A manganese substitutional on nickel (Mn_Ni) in trigonal PdCo2NiGe2 (space group #156) (1 out of 6) was studied in optB88-vdW (remark: doubtful: it includes the strain energy of another functional's geometry), where its energy of substitution equals 0.61 eV.
A mercury substitutional on gold (Hg_Au) in monoclinic LiAuP2 (space group #12) (1 out of 12) was studied in HSE06 (remark: doubtful: it includes the strain energy of another functional's geometry), where its energy of substitution equals 0.89 eV.
A tin substitutional on copper (Sn_Cu) (site 1 of 2) in luzonite (Cu3AsS4) (1 out of 12) was studied in r2SCAN, where its energy of substitution equals 1.07 eV.
Within MACE-MPA-0 (machine-learned potential), Zn substituting for W in WAs2 (space group C2/m) (1 in 12) is found to have an energy of substitution of 1.12 eV.
A nickel substitutional on cobalt (Ni_Co) (site 2 of 2) in orthorhombic RuCo3Si8 (space group #69) (1 out of 6) was studied in PBEsol, where its energy of substitution equals -0.02 eV.
Within r2SCAN, a tungsten substitutional on silver (W_Ag) in wurtz-stannite Ag2CdGeS4 (1 out of 8) is found to have an energy of substitution of 3.00 eV.
Within PET-OMat-S (machine-learned potential), a gallium substitutional on zinc (Ga_Zn) (site 1 of 2) in tetragonal CdZn3S4 (space group #115) (1 out of 12) is found to have an energy of substitution of 0.88 eV.
A tin substitutional on nickel (Sn_Ni) in rhombohedral Ba3NiO4 (space group #167) (1 out of 4) was studied in PBEsol, where its energy of substitution equals -0.83 eV.
Within r2SCAN, a substitutional Rb impurity at the K site in K3Ir2O6 (space group #148) (1 of 12 replaced) is found to have an energy of substitution of 0.14 eV.
Within PET-OMat-S (machine-learned potential), an iron substitutional on manganese (Fe_Mn) in tetragonal Ti2MnIr2CoAl2 (space group #115) (1 out of 4) is found to have an energy of substitution of -0.27 eV.
Nb substituting for Hf in Hf4InSn (space group P4/mcc) (1 in 16) was studied in r²SCAN+rVV10 (remark: doubtful: it includes the strain energy of another functional's geometry), where its energy of substitution equals 0.36 eV.
An arsenic substitutional on nitrogen (As_N) (site 6 of 6) in monoclinic Sc2In3GaN6 (space group #8) (1 out of 24) was studied in LDA (remark: doubtful: it includes the strain energy of another functional's geometry), where its energy of substitution equals 4.71 eV.
Within PET-MAD-S 1.6 (machine-learned potential), Pb substituting for In (site 1 of 2) in Y9In3O2 (space group P-3m1) (1 in 6) is found to have an energy of substitution of 0.18 eV.
Within LDA, a silver substitutional on molybdenum (Ag_Mo) in Chevrel-phase Mo3Se4 (1 out of 12) (remark: doubtful: it includes the strain energy of another functional's geometry) is found to have an energy of substitution of 1.66 eV.
A selenium substitutional on tellurium (Se_Te) in monoclinic NbTeBr3 (space group #13) (1 out of 8) was studied in mBEEF (remark: doubtful: it includes the strain energy of another functional's geometry), where its energy of substitution equals -0.35 eV.
An aluminum substitutional on platinum (Al_Pt) in rhombohedral MgPt2Zn2Ga2 (space group #166) (1 out of 8) was studied in HSE06, where its energy of substitution equals 2.38 eV.
Within r2SCAN, Fe substituting for Co in W2IrCo (space group P4/mmm) (1 in 8) is found to have an energy of substitution of 0.60 eV.
Within r²SCAN+rVV10, Pd substituting for In in Nb3In (space group Pm-3n) (1 in 8) (remark: doubtful) is found to have an energy of substitution of -0.37 eV.
Within HSE06, Si substituting for C in Zr3CN2 (space group P-6m2) (1 in 6) is found to have an energy of substitution of 3.16 eV.
Within PET-OMat-S (machine-learned potential), a gallium substitutional on cadmium (Ga_Cd) in wurtz-stannite Ag2CdSiS4 (1 out of 4) is found to have an energy of substitution of 0.63 eV.
Within r²SCAN+rVV10, a bromine substitutional on selenium (Br_Se) (site 2 of 2) in trigonal V2CrS4Se2 (space group #156) (1 out of 8) (remark: doubtful: the cells may be in different spin or electronic states, so their differences needn't come from the stated change) is found to have an energy of substitution of -0.58 eV.
Within r2SCAN, a platinum substitutional on niobium (Pt_Nb) in lithium niobite (LiNbO2) (1 out of 8) is found to have an energy of substitution of 6.70 eV.
A phosphorus substitutional on oxygen (P_O) (2-fold site) in orthorhombic SrV3O7 (space group #59) (1 out of 28) was studied in HSE06, where its energy of substitution equals 5.62 eV.
An iron substitutional on tantalum (Fe_Ta) in L12 TaCo3 (1 out of 8) was studied in PET-OMat-S (machine-learned potential), where its energy of substitution equals 1.64 eV.